Calculated properties

When the Si–N bond-breaking reaction of SiF$_{3}$-NHSiH$_{3}$ (a cluster representing silicon nitride) with HF and H$_{3}$PO$_{4}$ in water (associative route in 1 M pre-associated etchant with 3 extra explicit solvent waters, an alternative to the lowest-lying route located) is calculated with ωB97M-V/C-PCM//B3LYP-D4 (remark: this method missed its lab check; rough, as a constrained structure stands in for a saddle; the vibrations don't confirm a saddle; ωB97M-V's Si-N barriers are far below those from measured etch rates), the Gibbs energy barrier at 25 °C (largest rise from the reactants or any minimum reached first) is 56.7 kJ/mol.
We ran r2SCAN-D4/SMD//B3LYP-D4 on the aqueous cleavage of the Si-O bond of SiF3-OSi(OH)3 (a cluster model of SiO2) by water (helped by NH4⁺) (3 extra explicit H2O, [etchant] = 1 M, associative pathway) (remark: this method missed its lab check) and found that its Gibbs energy barrier at 25 °C (largest rise from the reactants or any minimum reached first) is 34.2 kJ/mol and its log10 of the Eyring rate per bond in s⁻¹ (25 °C, 1 mol/L of etchant) is 6.8.